Calculated properties

PbSiGe6 (I-4) by r²SCAN -> lowest zone-center optical phonon frequency (negative if imaginary) 63.72 cm-1
intermetallic TaW7 (P4/mmm) by HSE06 -> ΔE_f -0.06 eV atom⁻¹